DFT results

Q: What does r2SCAN+D3(BJ)-ATM give for the (100) ordered Sc0.2In0.6Ga0.2N surface in Imm2 (6.9 Å film) (remark: doubtful: the cells may differ in a second way, such as a distortion that only some of them made, so their differences needn't come from the stated change)?
A: The ionization potential (IP) is 5.08 eV.

Q: What does PET-OMAD-S (machine-learned potential) give for Rb2MgClBr3 in Immm (remark: without LO-TO splitting)?
A: The ω_max(Γ) is 267 cm-1.